At the r2SCAN+rVV10 level, C10H10Cl2N6O (P-1) shows a calculated band-gap energy of 3.58 eV.

According to HSE06 hybrid DFT, F3O2Os (Pc) has a calculated band-gap energy of 2.35 eV.

According to r2SCAN meta-GGA, La4NiRh3 (Pmm2) has a calculated band-gap energy of 0.00 eV.

According to HSE06 hybrid DFT, AsAu5 (Amm2) has a calculated band-gap energy of 0.00 eV.